Computed values

(0001)-oriented Cu2SiO3 surface in P-3
functional: r²SCAN
surface energy: 0.24 J/m²

(110)-oriented Na2MgGeO4 surface in C2221
functional: RPBE
adsorption energy of H by RPBE: 0.85 eV